Simulation summary

## SnLiF5 [C2/c]
r2SCAN results
formation energy per atom: -2.82 eV atom⁻¹

## Sr23PbHf4O32 [Cmmm]
r2SCAN0 results
formation energy per atom: -3.11 eV atom⁻¹

## NiMn2VP2 [Pmc21]
r2SCAN results
formation energy per atom: -0.68 eV atom⁻¹

## VIn7Se20 [P1]
r2SCAN+rVV10 results
formation energy per atom: -0.45 eV atom⁻¹

## millerite (NiS)
r2SCAN results
formation energy per atom: -0.46 eV atom⁻¹
measured: formation enthalpy -82 kJ/mol (millerite, 298.15 K)

## stannite-type ZnCu2GeTe4
r2SCAN+rVV10 results
formation energy per atom: -0.20 eV atom⁻¹

## MnZnSi2O6 [C2/c]
r2SCANh results
formation energy per atom: -2.59 eV atom⁻¹

## HfBiSrKO6 [F-43m]
HSE06 results
formation energy per atom: -2.25 eV atom⁻¹

## Ti6CO2 [P-31m]
r2SCAN results
formation energy per atom: -1.54 eV atom⁻¹

## InPd3Mg2La3 [Ama2]
r2SCAN results
formation energy per atom: -0.74 eV atom⁻¹

## Cd2MgTe3 [Cc]
r2SCAN results
formation energy per atom: -0.73 eV atom⁻¹

## In2CuPSe2 [I-4m2]
HSE06+D3 results
formation energy per atom: -0.45 eV atom⁻¹

## ReLa2O5 [I4/m]
HSE06 results
formation energy per atom: -2.89 eV atom⁻¹

## SiO2 [Cm]
r2SCAN+rVV10 results
formation energy per atom: -3.01 eV atom⁻¹
measured: SiO2 (phase not stated): formation enthalpy -910.9 kJ/mol (298.15 K, solid)

## TiCl [Fm-3m]
r2SCAN results
formation energy per atom: -0.62 eV atom⁻¹

## Cr2NiO4 [Imma]
r2SCAN+U results
formation energy per atom: -2.03 eV atom⁻¹
measured: Cr2NiO4 (phase not stated): formation enthalpy -328.42 kcal/mol (298 K)